Simulation summary

Q: What does LDA (VWN) give for a substitutional Pd impurity at the Ru site (Pd_Ru) in RuNiAl4 (R-3m) (1 in 4)?
A: The density of states within about 0.4 eV of the Fermi level is 0.471 states/eV per atom.

Q: What does DFT (PBEsol) give for Ta2Nb2P3N (C2)?
A: The mean distance from P to its 6 nearest neighbours is 2.475 Å and the mean distance from N to its 6 nearest neighbours is 2.402 Å.

Q: What does DFT-LDA give for a sheet of MnS2 (P-1) (1 layer) (remark: doubtful)?
A: The electron effective mass is 6.98 m_e.

Task: estimate the DFT (PBE) result for Hf2ZrTi3H6 (Pm).
Answer: mean distance from Zr to its 4 nearest neighbours 2.023 Å and mean distance from Hf to its 4 nearest neighbours 1.990 Å

Task: estimate the PBE0@PBE result for a sheet of BiSbBr6 (R3) (3 layers).
Answer: electron affinity 3.70 eV

Q: What does HSEsol give for rhodium sesquisulfide (R-3c)?
A: The calculated band gap is 1.16 eV.
In experiments on Rh2S3 (orthorhombic, Pbcn), the band gap is 0.8 eV (thermal gap).

Q: What does HSE06@PBE give for InGa3Al2N6 (P3m1)?
A: The calculated widest gap near the Fermi level is 2.058 eV and the calculated gap between filled and empty levels is 2.058 eV.

Q: What does BLYP give for the (11-20) surface of hcp Ag (P63/mmc) (4.3 Å film) (remark: doubtful: it includes the strain energy of another functional's geometry)?
A: The surface energy is 0.38 J/m2.
Measurements on Ag (Fm-3m) find a mean surface energy of 1.14 J/m² (crystal-vapor).